With PBE+U, we obtain for orthorhombic RbCoZrF<sub>7</sub> [Cmcm] a unit-cell parameter a of 6.591 Å, a lattice parameter b of 10.98 Å and a unit-cell parameter c of 8.307 Å.
With GGA-PBEsol, we obtain for tetragonal ZrCuPb<sub>2</sub> [P4/nmm] (+3.6% (001) biaxial strain) a unit-cell parameter a of 4.466 Å, a unit-cell parameter c of 8.765 Å, a density of 10.81 g/cm³, an average nearest-neighbor distance ⟨d<sub>NN</sub>⟩ of 2.896 Å, a min. Zr–1NN distance of 2.958 Å and a longest Zr bond length in the first coordination shell of 3.310 Å.
Calculations on B3NAsSb [P3m1] with GGA-PBEsol yield a mean atomic volume of 12.5 A^3/atom.
Calculations on ideal β-cristobalite GeO2 [Fd-3m] (-2% biaxial strain in the (110) plane) with GGA-PBEsol yield an average in-plane normal stress (+ tensile, − compressive) of -3.341 GPa.